Calculations on InAlN2 in R3m (-1.6% biaxial strain in the (10-10) plane) with GW (G0W0@HSE06) yield a calculated minimum direct band gap of 2.358 eV. When Al0.5In0.5N (alloy, wurtzite, P63mc) is measured, the optical gap is 2.56 eV (film, sputtered on sapphire, degenerate n-type 10^20-10^21 cm-3, Burstein-Moss shifted). Calculations on Al3NPAs in P3m1 with CAM-B3LYP yield a calculated minimum direct band gap of 3.059 eV. Calculations on CuInSTe in I212121 with HSE06 yield a calculated minimum direct band gap of 0.796 eV. With HSE06, we obtain for LaLuNb2O8 in Cm a calculated minimum direct band gap of 4.549 eV. With RS-DDH, we obtain for wurtzite AlAs in P63mc (+2.4% strain along [0001], no Poisson relaxation) a calculated minimum direct band gap of 2.361 eV. In experiments on unstrained AlAs (zincblende, F-43m), the smallest direct gap is 3.03 eV (300 K, excitonic gap, high impurity content, photoluminescence). With SCAN+rVV10, we obtain for Ba4Cl3FAt4 in I-42m a calculated minimum direct band gap of 3.746 eV. With r2SCAN, we obtain for LiLa2CuO2S2 in P-4m2 (+0.8% biaxial strain in the (100) plane) a calculated minimum direct band gap of 2.369 eV. Calculations on hexagonal BaBr2 ([1-100] axis strained uniaxially by -3%) with PBE0 yield a calculated minimum direct band gap of 5.734 eV.